Computed values

## bismuth gallium oxide (Bi3Ga5O12) in Ia-3d, #230
DFT-r2SCAN results
remark: without LO-TO splitting
highest phonon wavenumber at q = 0 (without LO–TO splitting): 718 cm-1

## Mg2VO2(BO3) in Pbam
r2SCAN+U results
remark: without LO-TO splitting
highest phonon wavenumber at q = 0 (without LO–TO splitting): 1346 cm-1

## LiAg3O2 in Ibam
DFT-r2SCAN results
square root of the a-axis mean-square displacement of O at 298 K: 0.120 Å
√⟨u_b²⟩ of O at 298 K: 0.109 Å
square root of the c-axis mean-square displacement (MSD) of O at 298 K: 0.105 Å

## I3O9Sc in R-3, #148, p-type carriers
HSE06+SOC results
remark: The holes are so heavy that they may hop rather than move in bands, which the calculation assumes
S (300 K, doping 1e+18 cm⁻³): 768 uV/K
S (300 K, doping 1e+19 cm⁻³): 569 uV/K
S (300 K, doping 1e+20 cm⁻³): 371 uV/K
S (300 K, doping 1e+21 cm⁻³): 175 uV/K